compound & theory & length of the breaking Sc-N bond in the transition state [angstrom] & magnitude of the TS imaginary frequency with the slab atoms held fixed [cm⁻¹] & net QTAIM charge on the adsorbate in the transition state [e] & ZPE correction to the forward barrier [eV] \\
\hline
the reaction Sc(CH3NCH2)(N(CH3)2)2* → Sc(N(CH3)2)2* + CH3NCH2* on Al/Sc-terminated Al3Sc(111) & rev-vdW-DF2 & 3.30 & 90 & -1.12 & -0.01 \\